Rh-Pt-In compound RhPt12In3 in P4/mmm, neutral Rh_In defect (site 2 of 2), 32-site supercell, all Δμ = 0 relative to the elemental phases
functional: PBEsol
defect formation energy: 1.46 eV

Ga4AsSb3 in Cm, neutral V_Ga defect (site 3 of 6), 32-site supercell, all Δμ = 0 relative to the elemental phases
functional: r2SCAN+D3(BJ)
remark: doubtful: it includes the strain energy of another functional's geometry
defect formation energy: 2.53 eV

V2Pt3Se5Te5 in P1, neutral Pt_i defect, 30-site supercell, all Δμ = 0 relative to the elemental phases
functional: HSE06+D3(BJ)
remark: doubtful: it includes the strain energy of another functional's geometry
defect formation energy: -0.33 eV

MgY2Al in P4/mmm, neutral Al vacancy, 32-atom cell, from the pure elements
functional: HSE06
remark: doubtful: it includes the strain energy of another functional's geometry
defect formation energy: 2.49 eV

lanthanum copper phosphide (LaCu4P3) in P4/mmm, neutral O_i defect, 32-site supercell, all Δμ = 0 relative to the elemental phases
functional: r²SCAN
defect formation energy: -1.62 eV

EuMoO4Cl in C2/m, neutral V_Eu defect, 28-site supercell, all Δμ = 0 relative to the elemental phases
functional: r²SCAN
defect formation energy: 12.36 eV

TiTe2 in P63mc, neutral H interstitial, 24-atom cell, Te-rich
functional: rVV10
defect formation energy: 0.82 eV

KSr2InBr6 in R3, neutral Sr vacancy (site 1 of 2), 30-atom cell, from the pure elements
functional: AM05
remark: doubtful: it includes the strain energy of another functional's geometry
defect formation energy: 4.41 eV

zirconium titanium tantalum silicide (ZrTiTa2Si8) in Amm2, neutral Ti_Si defect (next to 4 Si, 2 Ta and 2 Ti), 36-site supercell, all Δμ = 0 relative to the elemental phases
functional: PET-OMat-S (machine-learned potential)
defect formation energy: 0.47 eV

hafnium niobium platinum sulfide (HfNbPtS6) in P3m1, neutral Pt_i defect, 36-site supercell, all Δμ = 0 relative to the elemental phases
functional: rVV10
defect formation energy: 0.85 eV

cesium rubidium magnesium antimonide (CsRbMg2Sb2) in P4mm, neutral V_Cs defect, 24-site supercell, all Δμ = 0 relative to the elemental phases
functional: SCAN
remark: doubtful: it includes the strain energy of another functional's geometry
defect formation energy: 2.00 eV

zirconium niobium tungsten nitride (ZrNbW2N4) in P-6m2, neutral V_N defect (next to 3 W and 3 Zr), 32-site supercell, all Δμ = 0 relative to the elemental phases
functional: r²SCAN
defect formation energy: 1.87 eV

lanthanum platinum silicide (La3PtSi3) in P-1, neutral Pt_i defect, 28-site supercell, all Δμ = 0 relative to the elemental phases
functional: HSE06
remark: doubtful: it includes the strain energy of another functional's geometry
defect formation energy: 0.15 eV

Li2BaAs2 in I4/mmm, neutral Li-on-As antisite, 45-atom cell, from the pure elements
functional: r2SCAN+SOC
defect formation energy: 2.10 eV

NiAs-type aluminium phosphide in P63/mmc, neutral P_Al defect, P-rich limit, 72-atom supercell
functional: MACE-MPA-0 (machine-learned potential)
defect formation energy: 1.03 eV

barium yttrium hafnium oxide (Ba2YHfO6) in Fm-3m, neutral V_O defect, 40-site supercell, all Δμ = 0 relative to the elemental phases
functional: PBEsol
defect formation energy: -0.16 eV

potassium scandium selenide (KScSe2) in R-3m, neutral H_i defect, 28-site supercell, all Δμ = 0 relative to the elemental phases
functional: optB88-vdW
remark: doubtful: it includes the strain energy of another functional's geometry
defect formation energy: 1.73 eV

magnesium cadmium tin oxide (Mg2CdSn3O6) in Cm, neutral V_Mg defect (site 2 of 2), 48-site supercell, all Δμ = 0 relative to the elemental phases
functional: HSE06+D3(BJ)
remark: doubtful: it includes the strain energy of another functional's geometry
defect formation energy: 7.96 eV

scandium aluminum silicide (Sc2AlSi2) in Immm, neutral V_Al defect, 40-site supercell, all Δμ = 0 relative to the elemental phases
functional: HSE06
remark: doubtful: it includes the strain energy of another functional's geometry
defect formation energy: 1.76 eV

Mg-Zr-Rh-Ni compound MgZrRhNi in F-43m, neutral Zr_Mg defect, 32-site supercell, all Δμ = 0 relative to the elemental phases
functional: MS0
defect formation energy: -0.12 eV

cadmium zinc sulfide (Cd2Zn5S7) in R3m, neutral V_Zn defect (site 1 of 5), 42-site supercell, all Δμ = 0 relative to the elemental phases
functional: PET-OMat-S (machine-learned potential)
defect formation energy: 3.66 eV

silver sulfide (AgS2) in P2/c, neutral V_S defect (site 1 of 2), Ag-rich limit, 24-atom supercell
functional: r²SCAN
defect formation energy: 1.12 eV

magnesium iridium copper oxide (Mg2IrCuO6) in R3, neutral V_Cu defect, 40-site supercell, all Δμ = 0 relative to the elemental phases
functional: r2SCAN+SOC
remark: doubtful: it includes the strain energy of another functional's geometry
defect formation energy: 3.17 eV

vanadium phosphide (V3P) in Pm-3n, neutral v_V defect, V-rich limit, 32-atom supercell
functional: r2SCAN-L
remark: doubtful: it includes the strain energy of another functional's geometry
defect formation energy: 2.06 eV